DFT results

HSE06 predicts that In on Si's site near the interface of amorphous SiO2 on amorphous InGaZnO4 (model 2) (within a-SiO2, 0.3 Å beyond interface 1, first shell of 4 O) (remark: one site in one model; includes a wider rearrangement of the stack; involves a charge at which the stack's own anions bond to each other; not converged with the cell's size; this method missed its lab check) has a transition level above valence band of amorphous InGaZnO4 (+1/0) of 0.49 eV, a transition level below conduction band of amorphous InGaZnO4 (+1/0) of 2.13 eV, a transition level above valence band of amorphous SiO2 (+1/0) of 1.95 eV and a transition level below conduction band of amorphous SiO2 (+1/0) of 5.53 eV.